Within r2SCAN+U, LiCrW2O8 [C2/c] (at 600 K) is found to have a lattice thermal conductivity (a) of 2.5 W/(m K), a lattice thermal conductivity (b) of 2.1 W/(m K) and a lattice thermal conductivity (c) of 3.8 W/(m K).
ZrF4 [P42/m] (at 300 K) was studied in r2SCAN meta-GGA, where its lattice thermal conductivity equals 4.6 W/(m K), its isotopically pure lattice thermal conductivity equals 4.6 W/(m K), its lattice thermal conductivity in 100 nm grains equals 3.7 W/(m K), its lattice thermal diffusivity equals 1.6 mm²/s, its isochoric heat capacity equals 2.82 MJ/(m³ K) and its heat capacity weighted anharmonic linewidth percent of frequency equals 2.6.